Simulation summary

amorphous Ni50Zr50 with one added Hf atom, initially placed in the largest voids and relaxed, averaged over sites / r2SCAN (remark: a learned potential made the glass) / Bader charge of Hf (at rest) 0.95 e / Bader volume of Hf (at rest) 17.0 Å³ / magnetic moment of Hf (at rest) 0 μB / distance from Hf to its nearest atom (at rest) 2.48 Å